Simulation summary

We ran r²SCAN on Ni₂Ag₂In₅Bi (#156) and found that its unit cell dimension a is 4.536 Å, its length of lattice vector c is 11.87 Å, its density is 8.759 g/cm3, its ⟨dNN⟩ is 2.764 Å and its smallest interatomic separation is 2.631 Å.
We ran BEEF-vdW on a neutral O-site vacancy (V_O) (next to 1 Te) in Ba₂La₂NiTe₂O₁₂ (#148) (38-atom simulation cell) and found that its total spin magnetic moment of the cell is 4.004 μB and its maximum atom-resolved spin moment is 1.572 μB.
When the (100) surface of Sc2ZnAl2 (P4/mbm) (9.8 Å film) is calculated with SG4, the workfunction is 3.45 eV.
We ran GGA-PBEsol on La substituting for Ca in CaPtSiGe2 (I4mm) (20% La) and found that its electronic density of states near the Fermi level (within about 0.4 eV) is 0.314 states/eV per atom.